Computed values

Task: estimate the PBE result for the (110) surface of HfSiO4 (I41/amd) (9.4 Å film).
Answer: average nearest-neighbor distance 1.736 Å, geometric slab thickness excluding atomic radii 8.963 Å and smallest interatomic separation 1.639 Å

Q: What does PBEsol give for the (11-20) surface plane of trigonal ScAlP2 (P3m1, trigonal) (6.0 Å thin film)?
A: The average nearest-neighbor distance is 2.377 Å, the geometric slab thickness excluding atomic radii is 4.409 Å and the smallest interatomic separation is 2.302 Å.